DFT results

(101̄0) BaV₂CoO₈ surface (P3̄), 8.9 Å slab
functional: r2SCAN
mean distance to the nearest neighbour: 1.797 Å
distance between the film's outermost nuclei: 7.727 Å
shortest distance between two atoms: 1.629 Å

Ba₂AuAg₃Sn₄ (C222)
functional: GAM
density of states within about 0.4 eV of the Fermi level: 0.505 states/eV per atom